Calculated properties

crystal, method, remark, Ea from the adsorbed reactant [eV]
the reaction Ru(C2H5)(CO)2* → Ru(CO)2* + C2H5* on Ru(10-11), r2SCAN+rVV10//rev-vdW-DF2, "the same calculation in rev-vdW-DF2 missed its lab check; the barrier may be far too high, as the path may not begin at the reactant's lowest pose", 0.64